a free-standing (001) film of 6 cation layers cut from polar orthorhombic (Pca21) ZrO2, polar axis c, 1×2 cell, with 2 × (OH⁻ added on the positive face and H⁺ added on the negative face), doped with 1 Sn for Zr per 53 Å² cell, dopants in the middle layers by r²SCAN on r²SCAN+rVV10 geometries (remark: not checked against measurements; sensitive to the arrangement of H; its sign can depend on which middle layer the dopants took) => vacuum-level offset of the doped film minus that of the undoped film (positively polarized surface relative to negatively polarized surface) 0.13 eV